Calculated properties

PET-OMat-S (machine-learned potential) gives hexagonal HfNi6Ge6 (#191) a shear modulus (Hill average) of 57.89 GPa, a Young's modulus (Hill average) of 153.3 GPa, an elastic constant C11 of 202.3 GPa, an elastic constant C12 of 106.8 GPa, an elastic constant C13 of 96.79 GPa and an elastic constant C33 of 319.7 GPa.
SevenNet-l3i5 (machine-learned potential) predicts that tetragonal ScMnGe (#139) has a shear modulus (Hill average) of 47.44 GPa, a Young's modulus (Hill average) of 124.7 GPa, an energy relative to the P-62m structure of 19.05 meV/atom, a Poisson's ratio (Hill average) of 0.315, a longitudinal speed of sound in a polycrystal of 5.601 km/s and a transverse speed of sound in a polycrystal of 2.913 km/s.
r2SCAN meta-GGA predicts that TlIrS2 (P63/mmc) has a shear modulus (Hill average) of 30.15 GPa, a Young's modulus (Hill average) of 80.04 GPa, an elastic constant C11 of 159.0 GPa, an elastic constant C12 of 63.62 GPa, an elastic constant C13 of 52.33 GPa and an elastic constant C33 of 83.38 GPa.
PET-MAD-S 1.6 (machine-learned potential) gives orthorhombic La4SbTe3 (#65) a shear modulus (Hill average) of 23.30 GPa, a Young's modulus (Hill average) of 61.17 GPa, a Poisson's ratio (Hill average) of 0.313, a longitudinal speed of sound in a polycrystal of 3.643 km/s, a transverse speed of sound in a polycrystal of 1.902 km/s and an elastic Debye temperature of 195.2 K.
PET-OMat-S (machine-learned potential) gives tetragonal NiZrGeAs (#129) a shear modulus (Hill average) of 80.52 GPa, a Young's modulus (Hill average) of 199.3 GPa, an elastic constant C11 of 230.3 GPa, an elastic constant C12 of 79.49 GPa, an elastic constant C13 of 79.08 GPa and an elastic constant C33 of 204.5 GPa.
MACE-MPA-0 (machine-learned potential) gives trigonal LiGeBiTe3 (#156) a shear modulus (Hill average) of 12.74 GPa, a Young's modulus (Hill average) of 33.07 GPa, an elastic constant C11 of 56.65 GPa, an elastic constant C12 of 19.64 GPa, an elastic constant C13 of 15.80 GPa and an elastic constant C33 of 36.15 GPa.
SevenNet-0 (machine-learned potential) predicts that trigonal LaDyCu2Si2 (#164) has a shear modulus (Hill average) of 30.70 GPa, a Young's modulus (Hill average) of 82.36 GPa, an elastic constant C11 of 147.3 GPa, an elastic constant C12 of 75.14 GPa, an elastic constant C13 of 69.58 GPa and an elastic constant C33 of 89.19 GPa.
PET-MAD-S 1.6 (machine-learned potential) gives tetragonal MgZrPd2 (#123) a shear modulus (Hill average) of 24.93 GPa, a Young's modulus (Hill average) of 68.12 GPa, an energy relative to the Fm-3m structure of -0.67 meV/atom and a Poisson's ratio (Hill average) of 0.366.